We ran RPBE on rescaled rev-vdW-DF2 geometries on interstitial O in the Ru(0001) subsurface (O coverage 10.5 atoms/nm² (6 per cell), most weakly bound atom at its most stable subsurface site within 2.15 Å of the surface, the rest staying adsorbed) (remark: the same calculation in rev-vdW-DF2 missed its lab check on pure metals) and found that its energy relative to O on the surface is 2.58 eV.